amorphous InGaO_x (In/Ga = 1/5), Ga atom (bonded to 5 O at 1.85 to 2.07 Å) (the higher in coupling of 2 such), defect-free, quenched sample 1
functional: r²SCAN with semicore states
remark: such values missed their lab check; a learned potential made the glass
⁷¹Ga quadrupolar coupling constant C_Q: -23.4 MHz

isolated slab with 8 metal-atom layers built from bulk ferroelectric Pca21 Hf0.5Zr0.5O2 in the (011) orientation, polar axis c, Hf and Zr in alternate planes, with 5 H2O taken up on each face per 37 Å² cell
functional: r²SCAN+rVV10
remark: not checked against measurements; some molecules are loosely bound and turn easily; sensitive to the arrangement of H; the k-mesh can miss a band edge
ionization potential of the positively poled surface: 4.32 eV
ionization energy of the negative polar surface: 7.08 eV
electron affinity of the positive polar surface: 1.19 eV
EA (negative polar face): 3.95 eV
computed band gap Eg (counting any surface states): 3.13 eV

FCC Au symmetric tilt GB (Σ = 51, GB plane (117), misorientation axis [1-10])
functional: DFT (r2SCAN)
remark: not checked against measurements
W_sep referenced to bulk-cut surfaces after relaxation: 1.79 J/m²
Griffith work of fracture of the perfect crystal on the boundary planes: 2.13 J/m²

TiCl(OH)2⁻ + Cl dissociation channel of electron attachment to an isolated TiCl2(OH)2 molecule
functional: PBE0-D3(BJ)//ωB97X-D3(BJ)
remark: not checked against measurements; a ground state's spin is unsure
0 K thermochemical threshold energy: 3.36 eV

3C-SiC (F-43m), P on Si's site next to a vacancy of C, in its lowest form at each charge
functional: DFT (r2SCAN)
remark: not checked against measurements
defect relaxation volume for q = 0: -1.9 Å^3
lower bound over defect orientations of the formation energy change per unit tensile biaxial strain in the (001) plane, defect charge 0: -5 meV/%
largest (most positive or least negative) strain derivative of the formation energy among defect orientations, (001) biaxial tension, q = 0: 118 meV/%
dE_f/dε for uniaxial stress ∥ [110] (ε > 0 in tension, q = 0, min. over orientations): -62 meV/%
strain derivative of the defect formation energy for uniaxial stress along [110] (tensile strain positive), charge state 0, maximum over defect orientations: 187 meV/%

protonolysis reaction SiH2Cl2(g) + (CH3)3CNH2(g) → SiHCl2NHC(CH3)3(g) + H2(g)
functional: PW6B95-D3(BJ)//ωB97X-D3(BJ)
remark: the same calculation in ωB97M-V missed its lab check on activation energies
ΔH‡(298 K) relative to separated reactants on the singlet surface: 126.8 kJ mol⁻¹

Al(CH3CH(CH2)CH3)Cl fragment adsorbed on the (111) surface of Al3Sc terminated by both aluminum and scandium
functional: RPBE//rev-vdW-DF2
remark: the same calculation in rev-vdW-DF2 missed its lab check
formation energy (reference phases: Al(s), CH4(g), HCl(g), H2(g)): 1.51 eV

gaseous [Sc(OEt)3]2
functional: PBE0-D3(BJ)
minimum Sc-O distance from the central atom to a ligand: 1.870 Å
upper end of the range of central Sc to ligand O distances: 2.079 Å
intrinsic atomic orbital partial charge on the central scandium: 1.38 e
atoms-in-molecules (AIM) charge of the central Sc atom: 2.11 e
d(M···M), M = central atom: 3.194 Å

α-quartz SiO2(0001) with 9.7 geminal silanols per nm², etch step (*O)2Si(OH)2 + H2O(g) + NH3(g) → (*O)Si(OH)3 + *OH + NH3(g) (H2O breaking the Si-O back bond, with NH3 as the proton's relay), 1.44 nm² cell
functional: r²SCAN+rVV10
shift in the out-of-plane dipole per cell relative to the pre-step surface (positive toward vacuum, after reaction and loss of any volatile product): 0.15 e Å

wurtzite AlN with Mg on 16.7% of the cation sites and Ti on 16.7% of the cation sites, (0001) film at -2% biaxial strain, one quasi-random Al32Mg8Ti8N48 cell, single domain
functional: r²SCAN+rVV10
remark: not checked against measurements
stiffness tensor element c11: 358 GPa
stiffness tensor element c12: 160 GPa
stiffness tensor element c13: 124 GPa
stiffness tensor element c33: 319 GPa
stiffness tensor element c44: 91 GPa

amorphous InZnO_x (In/Zn = 1/1), In atom (bonded to 5 O; 3.76 Å from the defect) at interstitial H (charge +1; as a hydroxyl; nearest metals In at 2.6 Å, Zn at 2.6 Å, In at 2.7 Å, In at 2.9 Å and In at 3.0 Å)
functional: DFT (r2SCAN)
remark: not checked against measurements; a learned potential made the glass; includes a lasting rearrangement of the glass; without the cell's charged background, about 0.2 eV higher per unit of positive charge; with the core hole its sign may differ
initial-state In 1s core-level binding energy shift relative to the In average in the defect-free film: 0.36 eV
initial-state indium 1s core-electron binding energy minus that of the same atom without the defect: 0.02 eV

gaseous ZrBr2, name: zirconium dibromide
functional: B2GP-PLYP-D3(BJ)//ωB97X-D3(BJ)
remark: not a one-electron transition, so may not be a spectrum's first strong band
IP_vert: 7.43 eV

amorphous InGaZnO4 (cooled at 3 K/ps), Ga atom (bonded to 4 O; to 5 O without the defect; 2.75 Å from the defect) at an O vacancy holding one H (charge -1; as H on metal; the missing O was bonded to 1 In, 1 Ga and 2 Zn; nearest metals Ga at 1.2 Å, Ga at 1.7 Å, Ga at 2.8 Å, Zn at 3.0 Å and In at 3.3 Å)
functional: LAK on r²SCAN geometries
remark: such values missed their lab check; a learned potential made the glass; it may ionize in a larger cell; metals trap two of the electrons, and in HSE06 such forms are almost never as stable as charge +1
⁷¹Ga quadrupolar coupling constant C_Q: 14.2 MHz

HfO2 in the tetragonal P42/nmc phase with 3.12% barium and 6.25% niobium substitution on the cation sublattice, stress-free, one quasi-random Hf29Nb2BaO64 cell
functional: r²SCAN+rVV10
remark: the tetragonal cell is distorted, and is tetragonal only on average
volume per cation: 33.50 Å^3

isolated slab with 6 metal-atom layers built from bulk ferroelectric Pca21 ZrO2 in the (001) orientation, polar axis c, at +3% biaxial strain, with 1 × (OH⁻ added on the positive face and H⁺ added on the negative face) per 28 Å² cell
functional: LDA on r²SCAN+rVV10 geometries
remark: not checked against measurements; includes the effect of the field from its faces' net charge
excess energy per surface area (mean of both faces, relative to the equally strained crystal and free H2O at 0 K): 1.204 J/m²
energy relative to the bulk monoclinic (P21/c) phase without strain and free H2O at 0 K: 522.2 meV per cation

the reaction Rh(acac)3* + H* → Rh(acac)2* + Hacac* on Si-terminated MnP-type RhSi(011) (axes b < a < c), Hacac: acetylacetone (enol), acac: acetylacetonate
functional: harmonic transition-state theory on r²SCAN+rVV10//rev-vdW-DF2
remark: the same calculation in rev-vdW-DF2 missed its lab check on barriers; the path may rise further; only an estimate, as no saddle converged
common logarithm of the rate constant of the forward reaction in s⁻¹ per site, at 200 °C and unit coverages: 4.2
common logarithm of the rate constant of the forward reaction in s⁻¹ per site, at 300 °C and unit coverages: 6.0
common logarithm of the rate constant of the forward reaction in s⁻¹ per site, at 400 °C and unit coverages: 7.2
log10 of the reverse rate constant in s⁻¹ at 300 °C, per site at unit coverages: -20.1

HCO* → CO* + H* on Ru(10-11)
functional: rev-vdW-DF2
C-H separation at the saddle point for the dissociating bond: 1.49 Å
modulus of the imaginary harmonic frequency of the transition structure on a rigid slab: 746 cm-1
net atomic Bader charges summed over the adsorbate in the transition state: -0.73 e
zero-point energy contribution to the forward activation barrier: -0.14 eV

gas-phase dissociation MoMe3⁻ → MoMe2 + CH3⁻
functional: ωB97M-V//ωB97X-D3(BJ)
remark: not checked against measurements; a ground state's spin is unsure
dissociation energy D_0: 2.81 eV

MgO(100), starting from the clean surface, with 5.7 O per nm² each exchanged for 2 Cl, reaction O(surface) + Cl2(g) → 2 Cl(surface) + 1/2 O2(g), 1.41 nm² cell
functional: rev-vdW-DF2//r²SCAN+rVV10
remark: not checked against measurements; a rebuilt layer, which a real surface needn't reach
average reaction energy from zero to this coverage: -0.24 eV

breaking in water of the silicon–oxygen bond of Si(OSiH3)3-OH, a cluster mimicking SiO2, by NH2OH binding through its own oxygen, 3 further explicit waters, etchant at 1 mol/L, associative path
functional: r²SCAN-D4/SMD//B3LYP-D4
remark: this method missed its lab check; in ωB97M-V/SMD it lies below a neighboring minimum, so is no barrier from that side
Gibbs free energy of the second transition state (H transfer) relative to the separated reactants at 25 °C: 57.6 kJ mol⁻¹

non-crystalline In–Ga–Zn oxide with [In]:[Ga]:[Zn] = 1:3:6, O atom (bonded to 1 Ga and 3 Zn; 2.69 Å from the defect) at an O vacancy holding one H (charge +1; as H on metal; the missing O was bonded to 1 In, 2 Ga and 1 Zn; nearest metals Ga at 1.8 Å, Zn at 1.9 Å, In at 2.6 Å, Ga at 2.9 Å and Ga at 3.3 Å)
functional: DFT (r2SCAN)
remark: not checked against measurements; a learned potential made the glass; includes a lasting rearrangement of the glass; without the cell's charged background, about 0.2 eV higher per unit of positive charge; with the core hole its sign may differ
initial-state O 1s core-level binding energy shift relative to the O average in the defect-free film: 0.52 eV
initial-state oxygen 1s core-electron binding energy minus that of the same atom without the defect: -0.12 eV

hexagonal gallium mononitride, nitrogen self-interstitial (N_i), in its lowest form at each charge
functional: DFT (r2SCAN)
remark: not checked against measurements
(0/1-) thermodynamic transition level above the valence band edge: 2.04 eV
∂(ε(0/-1) − E_VBM)/∂P: 2 meV/GPa
pressure coefficient of EC − ε(0/-1): 34 meV/GPa

Langmuir–Hinshelwood step cyclo[CH(O)CH2CHCHCHCH](a) + O(a) → cyclo[CCH2CH(O)CHCHCH](a) + OH(a) over Mo(110)
functional: r²SCAN+rVV10//rev-vdW-DF2
remark: the same calculation in rev-vdW-DF2 missed its lab check
reaction barrier referenced to the separately adsorbed reactants: 1.60 eV

NH2/NH-terminated amorphous Si3N4 (4.3 NH2/nm², 4.3 NH/nm²), reaction [C2H3O2]* + Ru(C6H6)(chd) → [C2H3O2]Ru(C6H6)* + chd (Ru(C6H6)(chd) = (benzene)(1,3-cyclohexadiene)ruthenium) at a full inhibitor layer of acetic acid (bound by AcOH + NH2* → C2H3O2* + NH3; 4.3 per nm²), 1.16 nm² cell, gas at 10 Pa
functional: transition-state theory on r²SCAN+rVV10
remark: not checked against measurements; from a constrained structure, not a true saddle; its edge-sharing tetrahedra may be unusually reactive; one patch of a glass that a learned potential made; the slab has a lower form; the true top may be higher; with estimated vibrations
Arrhenius activation energy at 250 °C, relative to the adsorbed state: 3.43 eV
log10 A (s⁻¹), reaction from the adsorbed state, 250 °C: 13.3
log10 of the first-order rate constant for reaction of the adsorbed species, in s⁻¹, at 250 °C: -19.8
log10 γ (γ = reaction probability per collision) at 250 °C: -31.0

layered hexagonal GaN doped with 8.33 cat% Sc, held flat, stress-free, one quasi-random Ga44Sc4N48 cell
functional: r²SCAN+rVV10
ECN(Ga): 3.6
average bond length lav of Ga: 1.951 Å
ECN(Sc): 4.5
average bond length lav of Sc: 2.105 Å
ECN(N): 3.6
average bond length lav of N: 1.961 Å

zinc-blende SiGe, nickel at the silicon position (Ni_Si), an ordered alloy, net spin 2 μB at charge 0 and 1 μB at charge -1
functional: DD-r²SCAN + one-dimensional multiphonon theory with HSE06 coupling
remark: the same atoms are lower as another defect; the spin is unsure; the carrier changes its orbital on the way; from an extrapolated curve; such values missed their lab check badly, and real capture can be far faster
electron trapping cross-section at 300 K, direct multiphonon mechanism, trap charge 0 before capture: 2.5e-19 cm²

the gas-phase dissociation GeH3Et⁺ → GeH3 + C2H5⁺
functional: ωB97M-V//ωB97X-D3(BJ)
remark: not checked against measurements
dissociation energy D_0: 1.76 eV

amorphous GaZnO_x (Ga/Zn = 1/2), Zn atom (bonded to 5 O at 2.00 to 2.17 Å), defect-free, quenched sample 2
functional: DFT (r2SCAN)
remark: such values missed their lab check; a learned potential made the glass
⁶⁷Zn quadrupole coupling C_Q (eQV_zz/h): 26.2 MHz
quadrupolar asymmetry parameter ηQ: 0.08

In2O3 in the amorphous state, O atom (bonded to 3 In; 2.94 Å from the defect) at interstitial H (charge -1; as H on metal; nearest metals In at 1.7 Å, In at 2.0 Å, In at 3.0 Å, In at 3.1 Å and In at 3.1 Å)
functional: DFT (r2SCAN)
remark: such values missed their lab check; a learned potential made the glass; usually not the lowest form at this charge; includes a lasting rearrangement of the glass
¹⁷O quadrupole coupling constant (C_Q): 5.62 MHz
quadrupolar asymmetry parameter ηQ: 0.47

non-polar Pbcn phase of Hf0.5Zr0.5O2 with 3.12% of the cations replaced by Al and 3.12% by Ta, stress-free, one quasi-random Hf15Zr15AlTaO64 cell
functional: r²SCAN+rVV10
mean Bader net atomic charge on aluminum: 2.60 e
mean Bader net atomic charge on hafnium: 2.73 e
mean Bader net atomic charge on zirconium: 2.70 e
mean Bader net atomic charge on tantalum: 3.06 e
mean Bader net atomic charge on oxygen: -1.36 e

diamond cubic Si (Fd-3m), B on Si's site next to interstitial H, charge 0, C3v symmetry, local vibrational mode: the highest of 3, an asymmetric B-H-Si stretch
functional: PBEsol at r²SCAN's lattice
remark: rough, as the stretch pulls hard on its neighbours
harmonic frequency calculated in the 64-atom host supercell with one k-point: 1975 cm-1

the reaction SiH2Cl2* → SiH2Cl* + Cl* on Si-terminated CoSi2(111)
functional: rev-vdW-DF2
Si-Cl separation at the saddle point for the dissociating bond: 2.27 Å
modulus of the imaginary harmonic frequency of the transition structure on a rigid slab: 148 cm-1
net atomic Bader charges summed over the adsorbate in the transition state: -0.22 e
zero-point energy contribution to the forward activation barrier: -0.04 eV